At the r²SCAN level, BaCa7Pb16 [Pm] (remark: doubtful: the cell and its end members may not have kept one structure) shows a ΔE_mix vs. Pnma BaPb2 and Pnma CaPb2 of 11.98 meV atom⁻¹.

According to HSEsol, orthorhombic NiPtRh6 [#65] (remark: doubtful) has a net spin moment of 0.41 μB per atom.

According to PBEsol+D3(BJ), a (100) surface slab of CdGeK2Se4 (approximately 8 Å thick, indexed in the ordered unit cell, with Te on the outermost Se sites) has a conduction band minimum below the vacuum level of 3.58 eV.

According to N12, hexagonal Au5Cu [#189] has a D(E) averaged from about 0.4 eV below to about 0.4 eV above E_F of 0.317 states/eV per atom.

At the r²SCAN level, Ge(Al) (next to 6 Al, 3 Co, 4 Ir and 1 Rh) in rhombohedral Al4CoIr2Rh [#166] (1 out of 16) shows a D(E) averaged from about 0.4 eV below to about 0.4 eV above E_F of 0.291 states/eV per atom, an electron spin polarization in an energy window around E_F of 50.44 % and a maximum atom-resolved spin moment of 1.155 Bohr magnetons.

According to PBEsol, Ca(Mo) in cubic perovskite BaMoO3 [#221] (1 out of 8) (remark: doubtful) has a substitution energy of -1.83 eV.

According to HISS, neutral v(Al) in monoclinic Al2As5In3 [#12] (30 atoms/cell) has a D(E) averaged from about 0.4 eV below to about 0.4 eV above E_F of 0.411 states/eV per atom.

At the HSE06 level, rhombohedral Cu2Ni2Ru(11-20) surface [#166] (thickness t = 8.9 Å) shows a workfunction of 4.36 eV.

According to PBEsol+D3(BJ), tetragonal La2MgO6Si(100) surface [#87] (thickness t = 8.0 Å) has a valence band maximum below the vacuum level of 5.88 eV.

At the PET-MAD-S 1.6 (machine-learned potential) level, Ta(Zr) (8-fold site) in hexagonal Pb3TeZr5 [#193] (1 out of 20) shows a substitution energy of 1.77 eV.

According to r²SCAN, rhombohedral As2Cu3Fr3 [#166] has a lattice parameter a of 6.472 Å and a c-axis lattice parameter of 21.26 Å.

According to r2SCAN+D3(BJ), a 2D form of rhombohedral Hf2Te6Ti [#148] (layer count 1) has a formation enthalpy of -0.82 eV/atom.

According to r²SCAN, Ag(Si) in trigonal Si2Ta [#153] (1 out of 18) has a D(E) averaged from about 0.4 eV below to about 0.4 eV above E_F of 0.260 states/eV per atom.

At the LDA level, hexagonal Al2PZr6(10-10) surface [#189] (thickness t = 6.5 Å) (remark: doubtful: it includes the strain energy of another functional's geometry) shows a surface energy σ of 2.03 J/m².

According to r2SCAN+SOC, a neutral Pt-on-Ca antisite in CaPt4Al6 [P-6m2] (66-atom cell, from the pure elements) (remark: doubtful: it includes the strain energy of another functional's geometry) has an E_form of 3.62 eV.

At the vdW-DF2 level, the (100) surface of RbKPtTe2 [Imm2] (4.0 Å film) (remark: doubtful) shows a workfunction of 3.39 eV.

At the PBEsol level, tetragonal LaMgSn [#129] shows a V/N of 27.5 Å³ per atom.

At the PBEsol level, Zr(Ti) in inverse spinel Co2O4Ti [#74] (1 out of 4) (remark: not the ground state) shows a substitution energy of -0.35 eV.

According to r2SCAN+D3(BJ)-ATM, a 2D form of trigonal GeInS3 [#162] (4-layer-thick film) has a cleaving energy of 0.23 J/m².

At the HSE06 level, rhombohedral F6PdZn(11-20) surface [#148] (thickness t = 10.0 Å) shows a surface energy σ of 0.65 J/m².

At the r2SCAN+D3(BJ) level, N(O) in rhombohedral ClOY (1 out of 8) shows a total spin magnetic moment of the cell of 1 Bohr magnetons and a maximum atom-resolved spin moment of 0.729 Bohr magnetons.

According to LDA, tetragonal Ag4Sn(101) surface [#87] (thickness t = 7.1 Å) has a workfunction of 4.73 eV.

According to PET-OMat-S (machine-learned potential), rhombohedral Mg3Rh4V [#166] has a formation enthalpy of -0.50 eV/atom.

According to HSE06, tetragonal Mo3Ti5(110) surface [#123] (thickness t = 6.7 Å) (remark: doubtful: it includes the strain energy of another functional's geometry) has a surface energy σ of 2.28 J/m².